We ran PET-OMat-S (machine-learned potential) on orthorhombic ordered Ba0.5Sr0.5PtGe3 (space group Amm2) and found that its formation energy is -0.63 eV/atom.
When trigonal Bi2FeBa3O9 (space group P-3m1) is calculated with DFT-HSE06, the average volume per atom is 14.8 Å3/atom.
When rhombohedral In2ZnGeO6 (space group R3) is calculated with MACE-MPA-0 (machine-learned potential), the formation energy is -1.69 eV/atom.
Experimentally, unstrained Sc2Se3 (Fddd) has a band gap of 2.13 eV. We ran DFT-HSE06 on Sc2Se3 (space group Pnma) (+1.5% biaxial strain in the (001) plane) and found that its calculated Eg^dir is 0.927 eV, its E_strain is 4.139 meV per atom and its direction-averaged in-plane stress σip (positive for tension) is 2.047 GPa.
When monoclinic ordered Ag2Si0.5Ge0.5S3 (space group Cm) is calculated with DFT-HSE06, the calculated Eg^dir is 1.228 eV.
When orthorhombic SnCsH (space group Ama2) is calculated with AM05, the formation energy is -0.18 eV/atom.
We ran PBE0 on MgCd4S5 (space group R3m) (-1.2% biaxial strain in the (11-20) plane) and found that its calculated band-gap energy is 3.02 eV.
When NaAgC2 (space group P4/mmm) is calculated with DFT-r2SCAN, the calculated band-gap energy is 1.20 eV.
When rhombohedral ScLi2O6Cl (space group R-3) is calculated with DFT-PBEsol, the average volume per atom is 9.1 Å3/atom.
We ran DFT-r2SCAN on NaInGeF6 (space group P312) and found that its conduction-band effective mass is 0.60 mₑ.
When orthorhombic CrV2Nb3 (space group Cmmm) is calculated with DFT-PBEsol, the frequency of the lowest Γ-point optical mode (negative values denote imaginary frequencies) is 119.5 1/cm.
When Cu2ZnSnS2Se2 (space group C2) is calculated with DFT-r2SCAN (remark: doubtful: the gap is so narrow that the bands may be crossed or inverted), the calculated Eg^dir is 0.132 eV.